Ga2AlP3 (space group I-4m2) by WC => volume 20.6 Å³/atom